DFT results

rMS-RPBEl predicts that trigonal Sn2S3Te in P3m1 (under uniaxial strain of +1.5% in the [1-100] direction) has an electronic DOS in a window of about ±0.2 eV centered on the Fermi energy of 0.240 states/eV per atom.
HSE06 gives tetragonal NbPSe in P4/nmm an electronic DOS in a window of about ±0.2 eV centered on the Fermi energy of 0.369 states/eV per atom.
HSE06 predicts that cubic PtAg3 in Pm-3m (at a pressure of 12 GPa) (remark: doubtful: the k-mesh, or the interpolation on it, may be too coarse) has an electronic DOS in a window of about ±0.2 eV centered on the Fermi energy of 0.266 states/eV per atom and an average Fermi velocity of 10.88 10⁵ m/s.
r²SCAN predicts that tetragonal Au5AgSb in P4/mmm (-1.5% (100) biaxial strain) has an electronic DOS in a window of about ±0.2 eV centered on the Fermi energy of 0.377 states/eV per atom, an elastic strain energy of 2.082 meV atom⁻¹ and an average of the two in-plane principal stresses (tension taken as positive) of -1.083 GPa.
r²SCAN predicts that rhombohedral Pd6Se in R-3m (using the Pd6Te cell parameters) has an electronic DOS in a window of about ±0.2 eV centered on the Fermi energy of 0.819 states/eV per atom.
GGA-PBEsol gives orthorhombic Mn2B2Ge in Cmmm an electronic DOS in a window of about ±0.2 eV centered on the Fermi energy of 0.639 states/eV per atom, a spin polarization near the Fermi level of 32.92 % and a largest atomic spin magnetic moment of 0.705 μ_B.
LDA predicts that tetragonal La5CoSn in P4/mmm (-1.2% (001) biaxial strain) has an electronic DOS in a window of about ±0.2 eV centered on the Fermi energy of 1.193 states/eV per atom and an average of the two in-plane principal stresses (tension taken as positive) of -0.979 GPa.
AM05 gives Cd3SeTe2 in Immm an electronic DOS in a window of about ±0.2 eV centered on the Fermi energy of 0.351 states/eV per atom.